DFT results

At the optB88-vdW level, intermetallic Ca4IrCu (space group No. 15) (remark: doubtful: it includes the strain energy of another functional's geometry) shows a heat of formation of -0.27 eV per atom.